First-principles data

Compound  Space group  System  Functional  Remark  Result
LaBiAl$_{2}$O$_{6}$  No. 132  -  HSE06@PBE  -  theoretical direct band gap 4.395 eV
TaWSe4  Pmmn  +2% uniaxial strain along [001], other dimensions held  PBE+D3(BJ)  -  average distance from each atom to its closest neighbor 2.560 Å; min. Se–1NN distance 2.553 Å; longest Se bond length in the first coordination shell 2.607 Å
Ba3HfTi2O9  Pmm2  +1.6% biaxial strain in the (001) plane  r²SCAN  -  m$_{e}$* 0.92 m_0
GeSb$_{2}$SeTe$_{3}$  -  two-dimensional crystal, +1.2% equibiaxial in-plane strain  PW91  doubtful  electron affinity 4.90 eV